Computed values

Mo (molybdenum), slab model of the (111) surface, about 10 Å thick, with Nb for the outermost Mo by DFT (r2SCAN) -> DOS within ~0.2 eV of E_F 0.918 states/eV per atom
HfZr2CN2 in Immm, (010) surface, 9.2 Å film by DFT-PBE -> DOS within ~0.2 eV of E_F 0.246 states/eV per atom
InSb (indium(III) antimonide) in Imm2, no. 44, (1 0 0) surface plane, 8.4 Å film by DFT-PBEsol (remark: doubtful) -> DOS within ~0.2 eV of E_F 0.498 states/eV per atom
W2C (tungsten semicarbide) in Pbcn, no. 60, (0 1 0) surface plane, 12.1 Å film by DFT (r2SCAN) -> DOS within ~0.2 eV of E_F 0.498 states/eV per atom
AgCuS2 in P21/c, no. 14 by DFT-PBE -> DOS within ~0.2 eV of E_F 0.394 states/eV per atom
orthorhombic tungsten telluride, 2D form, 2 layers by DFT (LDA) -> DOS within ~0.2 eV of E_F 0.172 states/eV per atom
NbSnS2Se2 in Cm, no. 8, 2D form, 2 layers by PBE+D3(BJ) -> DOS within ~0.2 eV of E_F 0.428 states/eV per atom
Be2GaTi3 in P-3m1, no. 164, (10-10) surface plane, 3.7 Å film by DFT-PBE -> DOS within ~0.2 eV of E_F 1.179 states/eV per atom
zinc-blende tantalum monocarbide, (1 1 0) surface plane, 3.4 Å film by rev-vdW-DF2 -> DOS within ~0.2 eV of E_F 1.202 states/eV per atom
CoNi2Si6 in Immm, no. 71, (0 0 1) surface plane, 22.9 Å film by DFT-PBE -> DOS within ~0.2 eV of E_F 0.181 states/eV per atom
H-phase Ti2AlN, (11-20) surface plane, 6.0 Å film by DFT (r2SCAN) -> DOS within ~0.2 eV of E_F 0.622 states/eV per atom
VMoO2 in P-3m1, no. 164 by DFT-PBEsol (remark: doubtful) -> DOS within ~0.2 eV of E_F 0.590 states/eV per atom, mean Fermi velocity ⟨v_F⟩ 5.537 10⁵ m/s
Lu2Pd2In, slab model of the (100) surface, about 8 Å thick (on the ordered crystal's own axes) by DFT (r2SCAN) (remark: doubtful) -> DOS within ~0.2 eV of E_F 0.586 states/eV per atom
PdPb4 in Ccce, no. 68, (1 1 0) surface plane, 8.8 Å film by DFT-PBEsol (remark: doubtful) -> DOS within ~0.2 eV of E_F 0.401 states/eV per atom
B20 nickel monosilicide in P213, no. 198, (0 0 1) surface plane, 8.9 Å film by DFT (r2SCAN) -> DOS within ~0.2 eV of E_F 0.278 states/eV per atom
fcc hafnium metal, (1 1 0) surface plane, 9.4 Å film by DFT-PBEsol -> DOS within ~0.2 eV of E_F 1.302 states/eV per atom